Calculations on a (110)-oriented Ag2Ba2Ca3 surface [C2/m, #12] (8.4 Å thick) with r²SCAN yield a specific surface energy of 0.51 J m-2.

With DFT-LDA, we obtain for ScSeCl [Pmmn] (remark: doubtful) a conduction-band effective mass of 0.78 mₑ.

Calculations on Al2MnV [F-43m, #216] with GGA-PBEsol yield an incompressibility of 178 GPa.

Calculations on CaGa3Zn2 [P6/mmm, #191] with r²SCAN yield a density of electronic states g(E) within roughly 0.4 eV on either side of the Fermi level of 0.312 states/eV per atom.

With r²SCAN, we obtain for In2Sb4O8BrCl [I4/mmm] a conduction-band effective mass of 0.27 mₑ.

With WC, we obtain for B2Cu2HgSe8Zn3 [C2, #5] a conduction-band effective mass of 0.08 mₑ.

Calculations on a neutral Ti vacancy in TiTa5C3 [R3] (36-atom cell) with HSE yield a density of electronic states g(E) within roughly 0.4 eV on either side of the Fermi level of 0.340 states/eV per atom.

Calculations on Zn replacing Li (site 2 of 3) in Li3NbO4 [P2/c, #13] (site fraction 1/12) with MACE-MPA-0 (machine-learned potential) yield a substitution energy E_sub of 2.40 eV.

With r²SCAN, we obtain for a (10-10)-oriented BaRuY3 surface [P63/mmc, #194] (6.7 Å thick) a calculated electronic band gap of 0.00 eV.

Calculations on Hg substituting for Ga in Li8Rh4AlGa3 [P-43m] (1 in 6) with MACE-MPA-0 (machine-learned potential) yield a substitution energy E_sub of 1.05 eV.

Calculations on a (110)-oriented GaIrRhZn surface [F-43m, #216] (6.3 Å thick) with v2-sregTM yield a calculated electronic band gap of 0.00 eV.

With DD-r²SCANH, we obtain for a neutral Al vacancy (site 4 of 5) in Al5As6Ga2P [Cm, #8] (28-atom host supercell) a calculated largest gap near EF of 1.202 eV and a calculated energy gap between occupied and unoccupied states of 0.000 eV.

Calculations on a neutral Al vacancy (site 2 of 3) in Al3In2P5 [Cm, #8] (30-atom host supercell) with r²SCAN yield a mean outward NN displacement Δr around the defect of 0.086 angstrom and a max. displacement of host atoms of 0.157 angstrom.

With BLYP, we obtain for CaP4 [P21/c, #14] (remark: doubtful: it includes the strain energy of another functional's geometry) an enthalpy of formation of -0.56 eV/atom.

Calculations on a (100)-oriented Ca4NSb2 surface [I4/mmm, #139] (11.8 Å thick) with r²SCAN+SOC yield a work function Φ of 3.73 eV.

Calculations on Au2Pb2Sn2Sr3 [Cm, #8] with r²SCAN yield an enthalpy of formation of -0.66 eV/atom.